Computed values

| crystal | case | functional | remark | cut-off frequency below which phonon modes account for 50% of the lattice heat conduction [THz] | cutoff phonon mean free path for 50% accumulation of κ$_{lat}$ [nm] |
|---|---|---|---|---|---|
| 3C-CSi | Ni on the C site, charge state +2, off-site Ni (interstitial–vacancy-like), free-carrier scattering neglected, defect concentration 1×10²⁰ cm⁻³, 300 K, RTA | PBEsol (partly with r2SCAN force constants) + T-matrix and Boltzmann transport | the same calculation in r2SCAN missed its lab check on dopants that give free carriers; the defect's scattering is probably a little low; may not be converged in the phonon mesh; from a small supercell, whose images affect the defect strongly | 1.8 | 2700 |